Computed values

With transition-state theory on r2SCAN+rVV10, we obtain for the reaction MoO2Br* + H2 → MoHO2* + HBr on amorphous SiO₂ with 4.1 OH per square nanometre, following O-H* + MoO₂Br₂ → O-MoO₂Br* + HBr (cell footprint 1.45 nm², gas pressure set to 10 Pa) (remark: not checked against measurements; no saddle was found; one patch of a glass that a learned potential made; the reference surface relaxed to a lower form; the slab has a lower form) a common logarithm of the net per-site reaction rate in s⁻¹ at 150 °C, competition from other reactions ignored of -11.8, a common logarithm of the net per-site reaction rate in s⁻¹ at 250 °C, competition from other reactions ignored of -8.6, a common logarithm of the net per-site reaction rate in s⁻¹ at 350 °C, competition from other reactions ignored of -6.5 and a common logarithm of the net per-site reaction rate in s⁻¹ at 450 °C, competition from other reactions ignored of -5.1.
Calculations on the reaction N-[C3H7Cl2Si]* + MoO2Cl2 → N-MoOCl2(O[C3H7Cl2Si])* at a full inhibitor layer of trichloro(propyl)silane (bound by Si(nPr)Cl3 + H* → SiC3H7Cl2* + HCl; 2.6 per nm²), less one molecule per cell, on amorphous Si₃N₄ with 4.3×10¹⁴ cm⁻² NH₂ and 4.3×10¹⁴ cm⁻² NH (cell footprint 1.16 nm², gas pressure set to 10 Pa) with transition-state theory on rev-vdW-DF2//r2SCAN+rVV10 (remark: not checked against measurements; an unconfirmed saddle; its edge-sharing tetrahedra may be unusually reactive; one patch of a glass that a learned potential made; the product can fall back, so it assumes a further step that takes 1 s; the slab has a lower form; with estimated vibrations) yield a common logarithm of the net per-site reaction rate in s⁻¹ at 250 °C, competition from other reactions ignored of -15.8, a common logarithm of the net per-site reaction rate in s⁻¹ at 400 °C, competition from other reactions ignored of -12.4 and a common logarithm of the net per-site reaction rate in s⁻¹ at 550 °C, competition from other reactions ignored of -12.0.
With transition-state theory on rev-vdW-DF2//r2SCAN+rVV10, we obtain for the reaction Mo(MeCp)(CO)2(NO) → Mo(MeCp)(CO)(NO)* + CO (Mo(MeCp)(CO)2(NO) = dicarbonyl(methylcyclopentadienyl)(nitrosyl)molybdenum) at a full inhibitor layer of acetylacetone (enol) (bound by Hacac + OH* → C5H7O2* + H2O; 3.6 per nm²) on amorphous Al2O3 with 7.2 OH per nm² (1.11 nm² cell, gas at 10 Pa) (remark: not checked against measurements; a surface atom is drawn up, over an unknown barrier; an unconfirmed saddle; one patch of a glass that a learned potential made; the slab has a lower form; with estimated vibrations) a common logarithm of the net per-site reaction rate in s⁻¹ at 150 °C, competition from other reactions ignored of -27.2, a common logarithm of the net per-site reaction rate in s⁻¹ at 250 °C, competition from other reactions ignored of -22.5 and a common logarithm of the net per-site reaction rate in s⁻¹ at 350 °C, competition from other reactions ignored of -19.3.
With transition-state theory on optB88-vdW//r2SCAN+rVV10, we obtain for the reaction Hf(NMe2)4 → C8H23HfN4* + H* (by C-H scission; Hf(NMe2)4 = tetrakis(dimethylamido)hafnium) at a full inhibitor layer of butanethiol (bound by BuSH → C4H9S* + ½ H2; 5.7 per nm²) on clean ruthenium (0001) surface (cell footprint 1.57 nm², gas pressure set to 10 Pa) (remark: not checked against measurements; a surface atom is drawn up, over an unknown barrier; from a constrained structure, not a true saddle; the final products' energy is unknown; with estimated vibrations) a common logarithm of the net per-site reaction rate in s⁻¹ at 150 °C, competition from other reactions ignored of -55.1, a common logarithm of the net per-site reaction rate in s⁻¹ at 250 °C, competition from other reactions ignored of -45.9 and a common logarithm of the net per-site reaction rate in s⁻¹ at 350 °C, competition from other reactions ignored of -39.5.
With transition-state theory on rev-vdW-DF2//r2SCAN+rVV10, we obtain for the reaction [CH3S]* + Hf(NMe2)4 → NMe2* + [CH3S]Hf(NMe2)3 (Hf(NMe2)4 = tetrakis(dimethylamido)hafnium) at a full inhibitor layer of methanethiol (bound by MeSH + OH* → CH3S* + H2O; 3.3 per nm²), less one molecule per cell, on non-crystalline HfO₂ with 6.7 surface OH groups per square nanometer (cell footprint 1.19 nm², gas pressure set to 10 Pa) (remark: not checked against measurements; from a constrained structure, not a true saddle; in the adsorbed product the ligand only bridges to the surface; one patch of a glass that a learned potential made; the products lie above the transition state; with estimated vibrations) a common logarithm of the net per-site reaction rate in s⁻¹ at 150 °C, competition from other reactions ignored of 0.2, a common logarithm of the net per-site reaction rate in s⁻¹ at 250 °C, competition from other reactions ignored of 0.5 and a common logarithm of the net per-site reaction rate in s⁻¹ at 350 °C, competition from other reactions ignored of 0.3.
With transition-state theory on rev-vdW-DF2//r2SCAN+rVV10, we obtain for the reaction ZrCl4 → ZrCl3* + Cl* at a full inhibitor layer of aniline (bound by aniline → C6H6N* + ½ H2; 2.0 per nm²) on clean tungsten (110) surface (cell footprint 1.48 nm², gas pressure set to 10 Pa) (remark: not checked against measurements; no saddle was found; other bonds change too; the product can fall back, so it assumes a further step that takes 1 s; the products lie above the transition state; the reference layer relaxed to a lower form; with estimated vibrations) a common logarithm of the net per-site reaction rate in s⁻¹ at 150 °C, competition from other reactions ignored of -0.5, a common logarithm of the net per-site reaction rate in s⁻¹ at 250 °C, competition from other reactions ignored of -0.4 and a common logarithm of the net per-site reaction rate in s⁻¹ at 350 °C, competition from other reactions ignored of -0.3.
With transition-state theory on r2SCAN+rVV10, we obtain for the reaction Ru(PhEt)(Et-chd) → Ru(PhEt)* + Et-chd* (Ru(PhEt)(Et-chd) = (1-ethyl-1,4-cyclohexadiene)(ethylbenzene)ruthenium) at a full inhibitor layer of butanal (bound by butanal → C4H7O* + ½ H2; 5.6 per nm²) on clean TiN(100) (cell footprint 1.78 nm², gas pressure set to 10 Pa) (remark: not checked against measurements; from a constrained structure, not a true saddle; its electronic state is in doubt; the final products' energy is unknown; with estimated vibrations) a common logarithm of the net per-site reaction rate in s⁻¹ at 150 °C, competition from other reactions ignored of -62.5, a common logarithm of the net per-site reaction rate in s⁻¹ at 250 °C, competition from other reactions ignored of -50.8 and a common logarithm of the net per-site reaction rate in s⁻¹ at 350 °C, competition from other reactions ignored of -42.8.